DFT results

Task: estimate the r2SCAN+rVV10 result for rhombohedral sodium praseodymium selenide (NaPrSe₂) (R3̄m).
Answer: avg. Bader vol. (Na) 9.7 Å3, avg. Bader vol. (Pr) 20.6 Å3 and avg. Bader vol. (Se) 39.5 Å3

Q: What does DFT (r2SCAN) give for tetragonal lanthanum nickel gallium antimonide (La₂Ni₄GaSb₃) (P4̄m2)?
A: The avg. Bader vol. (La) is 21.7 Å3, the avg. Bader vol. (Ni) is 15.4 Å3, the avg. Bader vol. (Ga) is 17.1 Å3 and the avg. Bader vol. (Sb) is 23.9 Å3.

Q: What does DFT (r2SCAN) give for tetragonal Hf₃FePd₁₂ intermetallic (P4/mmm)?
A: The avg. Bader vol. (Hf) is 12.3 Å3, the avg. Bader vol. (Fe) is 11.3 Å3 and the avg. Bader vol. (Pd) is 16.6 Å3.

Q: What does r2SCAN+rVV10 give for monoclinic potassium sodium silver arsenide (K₃NaAg₂As₂) (Pm)?
A: The avg. Bader vol. (K) is 22.1 Å3, the avg. Bader vol. (Na) is 12.1 Å3, the avg. Bader vol. (Ag) is 29.7 Å3 and the avg. Bader vol. (As) is 41.3 Å3.